DFT results

* KLi<sub>2</sub>As (R3m), in the unit cell of KLi<sub>2</sub>P: M08-HX computed minimum direct band gap 2.219 eV
* K<sub>2</sub>Pt<sub>3</sub>Te<sub>4</sub> (Fmmm): mTASK computed minimum direct band gap 1.401 eV
* BaCdOPo (P6<sub>3</sub>mc), ε<sub>biax</sub> = +2.25% in the (10-10) plane, all other strains zero: HSE06 computed minimum direct band gap 1.335 eV
* MgPb<sub>3</sub>Sn<sub>2</sub>Se<sub>6</sub> (P3m1): HISS computed minimum direct band gap 0.484 eV, hole effective mass m<sub>h</sub>* harmonically averaged over directions 0.132 m_0
* Pb2Ti3O8 (C2/m), +0.5% biaxial strain in the (010) plane: SCAN0 computed minimum direct band gap 4.138 eV
* calcium disulphide (C2/c): r²SCAN computed minimum direct band gap 1.558 eV
* MgCd2HgTe4 (Pm), at 6 GPa: PBE0 computed minimum direct band gap 2.256 eV
* oxygen (Cmcm), 1.5 GPa: LDA computed minimum direct band gap 0.989 eV